Calculated properties

Formula & Space group & System & Functional & Remark & Result \\
\hline
non-crystalline InGaZnO$_4$ & - & Zn atom (bonded to 4 O and 1 H; to 5 O without the defect; 2.21 Å from the defect) at an O vacancy holding one H (charge +1; as H on metal; the missing O was bonded to 2 In and 2 Zn; nearest metals In at 2.0 Å, Zn at 2.2 Å, Zn at 2.2 Å, In at 2.6 Å and Zn at 3.2 Å) & DFT (r2SCAN) & such values missed their lab check; a learned potential made the glass & quadrupole coupling C_Q of ⁶⁷Zn 22.4 MHz; field-gradient asymmetry η 0.16 \\
alpha-quartz SiO2 & P3221 & B on Si's site next to P on Si's site, charge 0, atom: P with 4 O at 1.46 to 1.58 Å, part of the defect & DFT (r2SCAN) & - & Bader charge of P (ground state) 3.76 e \\